reaction Mo(Cp)* → Mo(cyclo[CCHCHCHCH])* + H* on Si-terminated tetragonal MoSi2(112) by rev-vdW-DF2 (remark: this method missed its lab check) → forward barrier Ea,fwd, referenced to the adsorbed reactant 2.10 eV
single lithium adatom on suspended monolayer GaS without defects by rev-vdW-DF2 on r2SCAN+rVV10 geometries (remark: the same calculation in r2SCAN+rVV10 missed its lab check) → adsorption energy at the most stable site, relative to the isolated atom (positive = bound) 1.21 eV, saddle-point energy for permeation relative to the free atom 0.01 eV
cubic Sc₂O₃ in #206, H interstitial defect adjacent to substitutional F on the O site, charge 0, atom: O with 4 Sc at 2.03 to 2.18 Å, 4.2 Å from the defect by PBEsol ΔSCF on r2SCAN geometries (remark: such values missed their lab check) → ΔEB(O 1s) relative to the perfect crystal 0.24 eV
neutral P atom interacting with a neutral Ti atom in vacuum, lowest-lying state found, central collision (b = 0), energy in the centre-of-mass frame by scalar-relativistic r2SCAN (remark: not checked against measurements) → classical turning point at 300 eV 0.688 angstrom, classical turning point at 1000 eV 0.447 angstrom, classical turning point at 3000 eV 0.2919 angstrom
neutral Y atom interacting with a neutral Pb atom in vacuum, lowest state found, E(AB) − E(A) − E(B) by scalar-relativistic ωB97M-V (remark: not checked against measurements) → interaction energy at a separation of 0.8 Å 732.5 eV, interaction energy at a separation of 0.9 Å 452.5 eV, interaction energy at a separation of 1 Å 288.1 eV
neutral Cu atom interacting with a neutral Pd atom in vacuum, lowest-energy state found, μ > 0 for Pd(δ+) polarity by scalar-relativistic r2SCAN → μ at 0.3 Å separation -0.17 D, μ at 0.35 Å separation -0.09 D, μ at 0.4 Å separation 0.72 D, μ at 0.45 Å separation 1.83 D, μ at 0.5 Å separation 2.16 D, μ at 0.6 Å separation 1.60 D
peroxide center from intrinsic hole trapping (q = +2) in low-density amorphous InGaZnO₄ at 5.24 g/cc, VBM-site average by r2SCAN meta-GGA (remark: a learned potential made the glass; not checked against measurements, and a related check on crystals missed) → charge-state transition level (+2/0) under the CBM 1.65 eV, charge-state transition level (+2/0) referenced to the VBM -0.27 eV
Si-Ge hydrolysis aided by H2NCH2CH2NH2 (aqueous, SiGe modeled as the cluster SiH₂(GeH₃)-GeH₃), plus 3 explicit H2O, etchant conc. 1 M, proceeding associatively by ωB97M-V/C-PCM//B3LYP-D4 (remark: this method missed its lab check) → G(reactant complex) − G(separated reactants) at 25 °C 34.6 kJ mol⁻¹, G(TS1) − G(separated reactants) for Si–O formation at 25 °C 68.8 kJ mol⁻¹, ΔG of the first intermediate (adduct) vs. separated reactants at 25 °C 46.2 kJ mol⁻¹, ΔG(separated reactants → Int2) at 25 °C, with the bond cleaved and a new substituent on the central atom 42.1 kJ mol⁻¹, ΔG(TS3, H transfer) vs. separated reactants at 25 °C 46.9 kJ mol⁻¹, G_rel of the product complex (25 °C, reference: infinitely separated reactants) -24.0 kJ mol⁻¹
regular Hf-O bonding site near the all-amorphous interface of HfO₂ on In₂O₃, 2.0 Å into the amorphous HfO2 from interface 1, total charge 0, reaction: Hf-O + H2O → Hf-OH + H-O by r2SCAN + harmonic transition-state theory (remark: one path at one site in one model; the bonds that change differ from those named; may include a change elsewhere in the stack; only H's modes are counted, with one too many at the saddle; no tunnelling; not checked against measurements) → forward H/D kinetic isotope effect at 125 °C 0.9, forward H/D kinetic isotope effect at 400 °C 0.9, ratio of reverse rate constants for H and D, kr(H)/kr(D), at 125 °C 0.9, ratio of reverse rate constants for H and D, kr(H)/kr(D), at 400 °C 0.9
β-Si3N4(0001) with 6.0 OH and 6.0 NH per nm², carrying the product of O-H* + MoF6 → O-MoF5* + HF, H2 adsorbed, in-plane cell area 1.50 nm² by r2SCAN+rVV10 (remark: the slab has a lower form) → Δμ per cell on adsorption (positive for positive end outward) 0.07 e Å, ZPE correction to the adsorption energy 0.05 eV, adsorption entropy ΔS_ads at 250 °C and 1 bar, harmonic approximation -70 J/(mol K)
bixbyite In₂O₃, F interstitial defect adjacent to substitutional Ge on the In site, +1 charge state, spin-1/2, at the In site with 6 O neighbors at an average distance of 2.18 Å, near-C1 symmetry by r2SCAN on HSE06 geometries (remark: a lower, rearranged state exists) → sum of F atomic spin populations 0.06 electrons, sum of Ge atomic spin populations -0.01 electrons, sum of In atomic spin populations -0.01 electrons, sum of O atomic spin populations 0.97 electrons
rock-salt MgO, substitutional Cr on the Mg site by r2SCAN with HSE06 band edges (remark: less sure for a partly filled d or f shell; a charge may not be stable; an unsure finite-size correction; the carriers may be the host's own; the host's gap may be too narrow; this method missed its lab check) → charge-state transition level (+3/+2) referenced to the VBM 0.03 eV, charge-state transition level (+3/+2) under the CBM 6.51 eV
amorphous In-Ga-Zn-O (In:Ga:Zn = 1:1:2), O atom (bonded to 1 Ga and 2 Zn; 3.30 Å from the defect) at an O vacancy holding one H (charge +1; as H on metal; the missing O was bonded to 1 In, 1 Ga and 2 Zn; nearest metals Zn at 1.9 Å, Zn at 1.9 Å, In at 2.3 Å, Ga at 2.9 Å and Ga at 3.6 Å) by r2SCAN meta-GGA (remark: such values missed their lab check; a learned potential made the glass) → oxygen-17 quadrupolar coupling C_Q -3.63 MHz, asymmetry parameter η of the electric field gradient tensor 0.83
HF on GaN(10-10) with every surface Ga bonded to one F and every surface N bonded to one H, not dissociated, surface concentration 1.01E14 cm-2 by HSE06-D3//r2SCAN+rVV10 (remark: not checked against measurements) → adsorption energy (negative if bound) -0.53 eV
gas-phase reaction WF2Cl4 → WFCl4 + F by PBE0-D3(BJ) → r(W-F), leaving ligand, reactant geometry 1.840 angstrom, total Wiberg-Mayer bond order to the leaving ligand 0.82, relaxed force constant of the cleaved bond, before cleavage 468 N/m, q_Bader(leaving ligand) in the reactant -0.60 e, non-ZPE-corrected dissociation energy to fragments in their unrelaxed geometries 506 kJ mol⁻¹
Ti_i in amorphous Ru₃₇Ta₃₇N₂₆, geometry-optimized from the largest cavities, site average by PBEsol on r2SCAN geometries (remark: not checked against measurements; a learned potential made the glass) → solution energy referenced to bulk Ti -1.09 eV
O vacancy with added SH near the a-Al₂O₃/a-InGaZnO₄ interface, in the amorphous Al₂O₃, 0.6 Å away from interface 1 by HSE06 hybrid DFT (remark: one site in one model; the passivant doesn't stay bonded at the defect) → net spin magnetic moment in charge state +2 1 Bohr magnetons, Hirshfeld spin moment of the S atom carrying the most spin, charge state +2 0.42 Bohr magnetons
NiAs-type PdSb, r2SCAN lattice parameters and atomic positions by r2SCAN + SOC + Boltzmann transport with a constant mean free path (remark: the same calculation in r2SCAN missed its lab check) → low-field ordinary Hall constant at 295 K for a field applied along the a direction (positive if hole-like) -0.256 ×10⁻¹⁰ m³/C, low-field ordinary RH (295 K, H ∥ c) -2.18 ×10⁻¹⁰ m³/C, ordinary ⟨RH⟩ (295 K, B → 0, orientation average) -0.898 ×10⁻¹⁰ m³/C
perovskite SrTiO3 with 1 La for Sr and 1 Al for Ti in 4 formula units, lowest arrangement found, (001) film clamped to the lattice of LaNiO3, space group P2, pseudocubic axes a ≤ b by DFT (PBEsol) (remark: the same calculation in r2SCAN+rVV10 missed its lab check; for one orientation of the dopants; r2SCAN+rVV10 missed a lab check of how strain shifts anatase's soft mode; omits the quantum motion that keeps real SrTiO3 non-polar) → soft-mode frequency along the a axis 99 cm⁻¹, soft-mode frequency along the b axis 65 cm⁻¹, soft-mode frequency along the c axis 138 cm⁻¹, fraction of the a-axis ionic permittivity due to the soft mode 0.11, proportion of the ionic dielectric response along b arising from the soft phonon 0.15, ratio of the soft-mode dielectric strength to the ionic permittivity along c 0.69
neutral C atom interacting with a neutral Cs atom in vacuum, carbon projectile, cesium target at rest, energies in the laboratory system, classical scattering by the repulsive branch of the lowest state identified by scalar-relativistic r2SCAN (remark: not checked against measurements) → cross-section for nuclear stopping at an energy of 109 eV 52.1 eV Å², cross-section for nuclear stopping at an energy of 327 eV 87.2 eV Å², cross-section for nuclear stopping at an energy of 1090 eV 135 eV Å², cross-section for nuclear stopping at an energy of 3271 eV 174 eV Å²
a-Ga₂O₃, O atom (bonded to 3 Ga; 3.00 Å from the defect) at interstitial H (charge +1; as a hydroxyl; nearest metals Ga at 2.3 Å, Ga at 2.4 Å, Ga at 2.4 Å, Ga at 2.8 Å and Ga at 3.0 Å) by r2SCAN meta-GGA (remark: such values missed their lab check; a learned potential made the glass) → oxygen-17 quadrupolar coupling C_Q 5.31 MHz, asymmetry parameter η of the electric field gradient tensor 0.85
Y-doped wurtzite AlN with Y on 33.3% of cation sites, (0001) growth plane, -1% biaxial strain, one quasi-random Al₃₂Y₁₆N₄₈ simulation cell, free of domain walls by DFT-LDA (remark: not checked against measurements) → C11 258 GPa, C12 142 GPa, C13 132 GPa, C33 230 GPa, C44 67 GPa
cyclo[C(CH₂CH₃)(SiI)CHCHCHCH]* → cyclo[C(CH₂CH₃)(Si)CHCHCHCH]* + I* on the Si-terminated (111) surface of CoSi₂ by r2SCAN+rVV10//rev-vdW-DF2 (remark: the same calculation in rev-vdW-DF2 missed its lab check; the saddle has no imaginary mode on a rigid slab; an earlier saddle may be higher) → forward barrier Ea,fwd, referenced to the adsorbed reactant 0.43 eV
a single Al adatom on Si(111), with one H on each top Si atom, unreacted with the surface by rev-vdW-DF2 (remark: the same calculation in r2SCAN+rVV10 missed its lab check) → binding energy relative to the free atom (positive = bound) 0.87 eV
Ru in #194, diffusion of interstitial N by r2SCAN+rVV10 on rescaled r2SCAN geometries (remark: the same calculation in r2SCAN missed its lab check on diffusivities) → migration energy for three-dimensional diffusion excluding zero-point energy 1.24 eV, migration energy Em for three-dimensional diffusion including r2SCAN ZPE 1.24 eV
neutral B atom interacting with a neutral C atom in vacuum, lowest-lying state found, central collision (b = 0), energy in the centre-of-mass frame by scalar-relativistic PBE0 (remark: not checked against measurements) → classical turning point at 1 eV 1.044 angstrom, classical turning point at 3 eV 1.001 angstrom, classical turning point at 10 eV 0.894 angstrom, classical turning point at 30 eV 0.733 angstrom, classical turning point at 100 eV 0.4915 angstrom, classical turning point at 300 eV 0.315 angstrom
Ir(CH₃C(O)CC(CH₃)O)(C₂H₄)₂* → Ir(C₂H₄)₂* + CH₃C(O)CC(CH₃)O* on Ir(111) by harmonic transition-state theory on optB88-vdW//rev-vdW-DF2 (remark: the same calculation in rev-vdW-DF2 missed its lab check on barriers; no saddle, as the path falls straight to the products) → log₁₀ of the forward rate constant kf (s⁻¹) at 200 °C 13.0, log₁₀ of the forward rate constant kf (s⁻¹) at 300 °C 13.1, log₁₀ of the forward rate constant kf (s⁻¹) at 400 °C 13.0, log10 kb (s⁻¹ per site, unit coverages) at 300 °C 7.6
transition state of the gas-phase oxidative addition CoCp(CO) + H2O → CoHCp(OH)(CO), on the singlet potential energy surface by ωB97X-D3(BJ) → magnitude of ν_imag 1093 cm⁻¹, overall charge on the first reactant's atoms by Hirshfeld (stockholder) partitioning 0.13 e
gaseous TeMe(NMe2) by PBE0-D3(BJ) → Te-C bond length (central atom to ligand) 2.145 angstrom, Te-N bond length (central atom to ligand) 2.018 angstrom, central Te atomic charge from intrinsic atomic orbitals 0.45 e, q(Te) of the central atom from Bader analysis 0.67 e
Y₂Ni₁₂P₇ in #174, r2SCAN lattice parameters and atomic positions by r2SCAN meta-GGA → Fermi velocity averaged over the Fermi surface 2.13 ×10⁵ m/s
low quartz (SiO₂), substitutional Ga on the Si site by r2SCAN meta-GGA → Bader charge of the Ga atom in charge state -1 2.04 e
amorphous In-Ga-Zn-O (In:Ga:Zn = 2:1:1), Zn atom (bonded to 4 O; 3.98 Å from the defect) at an O vacancy holding one H (charge -1; as H on metal; the missing O was bonded to 3 In and 1 Zn; nearest metals Zn at 1.8 Å, In at 2.2 Å, In at 2.7 Å, In at 2.8 Å and In at 3.4 Å) by LAK on r2SCAN geometries (remark: such values missed their lab check; a learned potential made the glass; it may ionize in a larger cell; metals trap two of the electrons, and in HSE06 such forms are almost never as stable as charge +1) → nuclear quadrupole coupling constant C_Q of ⁶⁷Zn -22.5 MHz